First-principles data

compound & symmetry & case & method & computed energy of the lowest unoccupied state relative to the highest occupied state [eV] \\
\hline
ordered In0.75Ga0.25Se0.5S0.5 & P3m1 & Al-on-Ga substitution, under -3% of biaxial strain in the (0001) plane, 1 in 4 & PBE+D3(BJ) & 1.225 \\
ordered Cd0.25Zn0.75O & Pm & Ag-on-Zn substitution (site 2 of 3), under -1.5% of biaxial strain in the (001) plane (on the ordered crystal's own axes), 1 in 12 & DFT-PBE & 0.000 \\